formula; space group; system; method; remark; result
Bi2O2BrI; -; neutral Bi vacancy (site 1 of 2) in a sheet, 24-atom cell; r²SCAN+D4; doubtful: the moment doesn't fit the electron count, so bands are partly filled on this k-mesh; "total magnetization of the cell 0.660 μ_B; largest local spin magnetic moment μ_spin 0.171 μ_B"
La4AgZn2Al (10-10) surface; R-3m; slab thickness = 7.6 Å; mBEEF; -; electron work function 2.98 eV